alpha-quartz O2Si (P3_221, no. 154), N interstitial, charge -2, spin 1/2, about C1 symmetry, nucleus: O with 2 Si at 1.71 to 1.76 Å, part of the defect, 2.14 Å from the atom with the most spin by r2SCAN on HSE06 geometries (remark: this charge is never the stable one; in a test radical the isotropic part was over 25% off the all-electron value) -> ¹⁷O isotropic hyperfine coupling constant -37.1 MHz, ¹⁷O dipolar hyperfine coupling T (A∥ = a_iso + 2T) -46.2 MHz
m-HfO2, Hf-site Fe, charge +1, spin 5/2, about C1 symmetry, nucleus: O with 1 Fe at 1.98 Å and 3 Hf at 2.18 to 2.46 Å, 1.98 Å from the atom with the most spin by HSE06 hybrid DFT -> ¹⁷O isotropic hyperfine coupling constant -4.08 MHz, ¹⁷O dipolar hyperfine coupling T (A∥ = a_iso + 2T) 1.59 MHz, ¹⁷O NQCC -4.29 MHz, quadrupolar asymmetry parameter η_Q 0.14, Voronoi spin population of the atom 0.018 electrons, site-projected net spin of s character (PAW sphere) 0.002 electrons